Computed values

- PtSr2O4 (space group Pbam): r2SCAN magnetic moment per atom 0.00 Bohr magnetons per atom
- ZnMg5O6 (space group C2/m): HSE06 magnetic moment per atom 0.00 Bohr magnetons per atom
- OsTiCl6 (space group Fdd2): r2SCAN+U bulk modulus B 31 GPa
- ZnCdAsI (space group Pna2_1): r2SCAN+rVV10 atomic volume 29.7 Å^3/atom
- CuNd3SiS7(10-10) surface (space group P6_3): r2SCAN (remark: 4f levels left out) valence band maximum below the vacuum level 5.67 eV
- Ca3Mg2As3 (space group P63/mcm), (11-20) surface: r2SCAN+rVV10 electron work function 3.14 eV
- disilver sulfide (Ag2S) (space group P2_12_12_1), temperature: 960, phases: both: r2SCAN AIMD melt density at 960 K 6.33 g cm⁻³, average atomic diffusion coefficient in the melt at 960 K from ab initio molecular dynamics 2.3 10⁻⁵ cm²/s, liquid-phase Fermi-level density of states N(EF) at 960 K from first-principles MD 0.04 per eV and atom
- Mo2CoB2 (space group Immm): r2SCAN heat of formation -0.46 eV atom⁻¹
- Pd3ZnO6 (space group Cmmm): HSE06 calculated direct band gap 1.11 eV, calculated Eg (with SOC) 1.08 eV
- RhEr2Si2B(001) surface (space group Fddd): r2SCAN+rVV10 electron work function 2.51 eV
- VAcO4(010) surface (space group Cmce): r2SCAN valence band maximum below the vacuum level 7.27 eV
- W2Ti3NaN6 (space group R-3m): r2SCAN elastic shear modulus 155 GPa, tensile modulus 385 GPa
- GaPt (space group Pnma): r2SCAN density 13.17 g cm⁻³, energy of cohesion 4.97 eV atom⁻¹, total density of states (TDOS) at EF 0.252 per eV per atom
- Ta3Ru2O10 (space group P4_2/mnm): r2SCAN density 8.86 g cm⁻³, ΔE vs. competing phases 38 meV per atom, energy of cohesion 6.75 eV atom⁻¹, total density of states (TDOS) at EF 0.17 per eV per atom
- Na2BiInTe4 (space group R-3m): r2SCAN+rVV10 atomic volume 30.9 Å^3/atom
- TaTiTe4 (space group P2/m): r2SCAN+D4 density 7.35 g cm⁻³, ΔE vs. competing phases 15 meV per atom, total density of states (TDOS) at EF 0.53 per eV per atom